First-principles data

Compound; Symmetry; Theory; Remark; Result
Cd₅SSe₂Te₂; R3m; PBEsol; doubtful; "elastic constant C44 12.69 GPa; Poisson's ratio (Hill average) 0.367; longitudinal speed of sound in a polycrystal 3.435 km/s; transverse speed of sound in a polycrystal 1.575 km/s; elastic Debye temperature 170.7 K"
CuAu-I-type GaAs₀.₅Sb₀.₅; -; PBEsol; doubtful; "elastic constant C44 41.40 GPa; Poisson's ratio (Hill average) 0.278; Vickers hardness (empirical estimate) 4.757 GPa; longitudinal speed of sound in a polycrystal 4.345 km/s; transverse speed of sound in a polycrystal 2.411 km/s; elastic Debye temperature 270.8 K"
CdZn₆Se₂Te₅; R3m; Stillinger-Weber (force field); -; "elastic constant C44 23.47 GPa; Poisson's ratio (Hill average) 0.320; longitudinal speed of sound in a polycrystal 4.047 km/s; transverse speed of sound in a polycrystal 2.082 km/s; elastic Debye temperature 230.3 K"
ordered In₀.₈Ga₀.₂N; R-3m; PET-MAD-S 1.6 (machine-learned potential); -; "elastic constant C44 95.93 GPa; Poisson's ratio (Hill average) 0.301; longitudinal speed of sound in a polycrystal 6.158 km/s; transverse speed of sound in a polycrystal 3.287 km/s; elastic Debye temperature 478.2 K"